| Compound | Space group | System | Theory | Remark | Average outward displacement of the defect's nearest neighbors [Å] | Maximum host-atom displacement Δr_max [Å] |
|---|---|---|---|---|---|---|
| TaCo8 | I4/mmm | neutral Co vacancy (next to 11 Co and 1 Ta), 27-atom cell | r2SCAN | - | -0.021 | 0.195 |
| ordered In0.8Ga0.2Te0.8Se0.2 | Imm2 | neutral In-on-Te antisite defect (site 2 of 4), supercell size: 30 atoms | r2SCAN | - | -0.087 | 0.126 |
| BaCuBiAs | P4/nmm | neutral vacant Bi site, supercell size: 32 atoms | r2SCAN | - | -0.144 | 0.144 |
| AuGa2Se4 | P-42m | neutral Se vacancy, 28-atom cell | r2SCAN | - | 0.874 | 1.081 |
| SrNi4SbAs2 | P4/mmm | neutral Ni-on-As antisite defect, supercell size: 32 atoms | r2SCAN | - | -0.257 | 0.269 |
| In4Al3As4Sb3 | Imm2 | neutral In vacancy (site 3 of 4), 28-atom cell | r2SCAN | - | -0.220 | 0.268 |
| ordered Zr0.5Ti0.5Te2 | P2/m | neutral vacant Ti site, supercell size: 48 atoms | r2SCAN+D3(BJ) | - | 0.039 | 0.116 |
| VNi14Ge | P4/mmm | neutral vacant Ni site (site 2 of 5), supercell size: 32 atoms | r2SCAN | doubtful | -0.021 | 0.038 |